Simulation summary

| compound | symmetry | case | method | work function Φ [eV] |
|---|---|---|---|---|
| Heusler Ni2NbAl | - | (111) surface plane, non-spin-polarized | r2SCAN | 4.58 |
| Y2PdSi3 (yttrium palladium silicide) | P6/mmm | (20-21) surface plane | r2SCAN | 3.83 |
| intermetallic YPd2Ga2 | I4/mmm | (114) surface plane | r2SCAN | 3.92 |
| intermetallic TaIr | Pm-3m | (211) surface plane | r2SCAN | 4.10 |
| intermetallic Ti2NiOs | Fm-3m | (111) surface plane | r2SCAN | 3.63 |
| intermetallic Ti4MoAl3 | I4/mmm | (114) surface plane | r2SCAN | 4.46 |
| TiIr | P4/mmm | (101) surface | PBE | 4.29 |
| La2TeCl2 | R-3m | (0001) surface | r2SCAN+rVV10 | 3.52 |
| D022 TiAl3 | I4/mmm | (110) surface | r2SCAN | 4.18 |
| intermetallic YNi | Pm-3m | (211) surface plane, non-spin-polarized | r2SCAN | 3.04 |
| CsCl-type YCu | - | (111) surface plane | r2SCAN | 2.91 |
| CrB-type ZrPt | - | (010) surface plane | r2SCAN | 3.79 |